Computed values

Within PBEsol, monoclinic ordered AlAs0.875Sb0.125 (Pm) (biaxially strained by -1% in the (001) plane) is found to have a V/N of 23 Å³/atom.
Within PBEsol, trigonal Li2ZrN2 (P-3m1) (+3% [11-20] uniaxial strain) is found to have a mean strain normal to the load axis of -0.572 %.
Within PBE+D3(BJ), hexagonal WTiO4 (P-6m2) (remark: doubtful) is found to have a DOS within ~0.2 eV of E_F of 0.154 states/eV per atom.
Within PBE, rhombohedral Sc2RuBiO6 (R3) (biaxially strained by +1.5% in the (0001) plane) is found to have a magnetic moment of 0.1 μB per atom.
Within PW91, NiAs-type TiS is found to have a DOS within ~0.2 eV of E_F of 0.616 states/eV per atom and an average electron speed at the Fermi level of 2.671 10⁵ m/s.
PdAuAg6 (P4/mmm) (-0.8% biaxial strain in the (001) plane) was studied in LAK, where its V/N equals 19 Å³/atom.
polar orthorhombic ZrO2 (biaxially strained by -2% in the (001) plane) was studied in PET-MAD-S 1.6 (machine-learned potential), where its energy difference ΔE with respect to the unstrained lattice equals 13.06 meV per atom and its average in-plane stress (tensile positive) equals -9.527 GPa.
trigonal ordered Sn0.3125Ge0.4375Si0.25 (P3m1) was studied in PET-OMAD-S (machine-learned potential), where its isotropic shear modulus μ (Hill approximation) equals 27.39 GPa, its Young's modulus E in the Hill approximation equals 70.91 GPa, its C11 equals 92.82 GPa, its C12 equals 39.97 GPa, its C13 equals 34.95 GPa and its C33 equals 113.8 GPa.
Within optB88-vdW, P-AuBr is found to have a C33 of 24.66 GPa, a C44 of 9.22 GPa and a Poisson's ratio (Voigt–Reuss–Hill average) of 0.324.
Within PBE, orthorhombic ordered Sn0.1Si0.4Ge0.5 (Imm2) is found to have an E_f of 0.0 eV atom⁻¹.
Y3ScMg4 (Im-3m) was studied in PET-OMat-S (machine-learned potential), where its E_f equals -0.1 eV atom⁻¹.
trigonal TaWSSe3 (P3m1) (biaxially strained by -0.75% in the (0001) plane) was studied in optB88-vdW, where its V/N equals 21 Å³/atom.